Computed values

crystal  space group  system  method  remark  result
ordered SrHf0.5Ti0.5O3  I4/m  -  DFT (PBEsol)  doubtful  hole effective mass (harmonic mean over directions) 1.843 m₀
Ag3 Rb1 Se2  P-3m1  -  DFT (r2SCAN)  -  hole effective mass (harmonic mean over directions) 0.575 m₀; Hill-averaged shear modulus G_H 8.11 GPa; E_Hill 20.29 GPa; elastic stiffness c11 34.50 GPa; elastic stiffness c12 12.87 GPa; elastic stiffness c13 9.98 GPa
CuSe2Cl  P21/c  sheet, 3 layers  rVV10  -  hole effective mass (harmonic mean over directions) 0.931 m₀
Mg3 S2 Se1  Pm  -  DFT (PBEsol)  -  hole effective mass (harmonic mean over directions) 0.766 m₀; mixing energy relative to MgSe and MgS in the R3m structure 7.207 meV/atom